Simulation summary

## orthorhombic PdTiSi (space group No. 62), Al$_\text{Si}$ center, 1 in 8
HSE06 results
theoretical gap between filled and empty levels: 0.000 eV

## rhombohedral IrLi$_8$O$_6$ (space group No. 148), Pb$_\text{Li}$ center (4-fold site), 12.5% Pb
PBEsol results
density of states within about 0.4 eV of the Fermi level: 0.010 states/eV per atom
net spin moment of the cell: 0.000 μB
largest spin moment on one atom: 0.000 μB

## BiGaO3 (space group P21/c), Mg substituting for Ga, 1 in 8
HSE06 results
theoretical widest gap near the Fermi level: 3.046 eV
theoretical gap between filled and empty levels: 1.225 eV
net spin moment of the cell: 1 μB
largest spin moment on one atom: 0.200 μB

## trigonal Sn$_3$VS$_4$Te$_4$ (space group No. 156), P$_\text{S}$ center (site 4 of 4), 1 in 12
PET-OMat-S (machine-learned potential) results
remark: doubtful: it includes the strain energy of another functional's geometry
substitution energy: 1.45 eV

## Sc5AuAl4 (space group P4/mmm), neutral Sc vacancy (site 2 of 3), 40-atom cell
r2SCAN results
mean outward shift of the defect site's first shell of neighbours: -0.314 Å
largest shift of a host atom: 0.325 Å

## monoclinic Zn$_7$MgS$_5$Te$_3$ (space group No. 8), Al$_\text{Zn}$ center (site 4 of 7), 1 in 14
HSE06 results
theoretical widest gap near the Fermi level: 1.798 eV
theoretical gap between filled and empty levels: 0.000 eV

## Mg3CdO4 (space group Cmmm), Ga substituting for Cd, 1 in 4
MS0 results
remark: doubtful: it includes the strain energy of another functional's geometry
substitution energy: 0.32 eV

## Mg2Mo3O8 (space group P63mc), Mn substituting for Mo, 1 in 6
EV93 results
remark: doubtful: a label or description may not fit the structure that was computed
net spin moment of the cell: 1 μB
largest spin moment on one atom: 1.880 μB

## NaZnSeH (space group R-3m), neutral Se vacancy, 32-atom cell
r2SCAN results
mean outward shift of the defect site's first shell of neighbours: -0.367 Å
largest shift of a host atom: 0.371 Å

## monoclinic V$_5$Ti (space group No. 10)
PBEsol results
volume: 13.5 Å³ per atom

## hexagonal Cu$_3$Ni (space group No. 187), (11-20)-oriented surface, 5.0 Å film
LDA results
remark: doubtful: it includes the strain energy of another functional's geometry
surface energy: 2.80 J/m²

## trigonal CuCo$_7$Ta$_3$Ti (space group No. 156), neutral Co$_\text{Ta}$ center (next to 12 Co, 3 Ta and 1 Ti), 36-atom cell
r2SCAN results
remark: doubtful
density of states within about 0.4 eV of the Fermi level: 0.989 states/eV per atom
spin polarisation near the Fermi level: -13.74 %
net spin moment of the cell: 31.18 μB
largest spin moment on one atom: 1.692 μB

## monoclinic Ta$_3$Zr$_2$Ge$_4$ (space group No. 14)
PBEsol results
density of states within about 0.4 eV of the Fermi level: 0.364 states/eV per atom

## rhombohedral Ti$_4$Zr$_2$HfN$_7$ (space group No. 160), Pb$_\text{Ti}$ center (site 1 of 4), 25% Pb
HSE06 results
density of states within about 0.4 eV of the Fermi level: 0.207 states/eV per atom

## monoclinic BiSrO$_2$Br (space group No. 11), (010)-oriented surface, 10.6 Å film
r2SCAN results
ionization energy: 5.42 eV

## B4PAsSb2 (space group I-42m), neutral As-on-P antisite, 40-atom cell, from the pure elements
r²SCAN+D3(BJ) results
remark: doubtful: it includes the strain energy of another functional's geometry
formation energy: 0.58 eV

## hexagonal PdCa$_2$ (space group No. 189)
PBEsol results
volume: 25.9 Å³ per atom

## monoclinic BiPb$_2$ScO$_6$ (space group No. 14), (010)-oriented surface, 8.8 Å film
LDA results
electron affinity: 5.12 eV

## hexagonal GaPtCa (space group No. 187), (11-20)-oriented surface, 4.3 Å film
HISS results
remark: doubtful: it includes the strain energy of another functional's geometry
surface energy: 0.93 J/m²

## tetragonal InNb$_5$ (space group No. 123), (110)-oriented surface, 4.8 Å film
r2SCAN results
surface energy: 1.95 J/m²

## orthorhombic perovskite NbSrO$_3$, (001)-oriented surface, 11.3 Å film
HSE06 results
density of states within about 0.2 eV of the Fermi level: 0.319 states/eV per atom

## hexagonal MoTe$_2$ (space group No. 187), free-standing 2D crystal, 4 layers
r²SCAN+rVV10 results
cleavage energy: 0.34 J/m²

## orthorhombic Co$_6$MnV (space group No. 38)
r2SCAN results
density of states within about 0.4 eV of the Fermi level: 1.232 states/eV per atom

## orthorhombic Al$_4$PtCo$_2$Ru (space group No. 65)
r2SCAN results
density of states within about 0.4 eV of the Fermi level: 0.326 states/eV per atom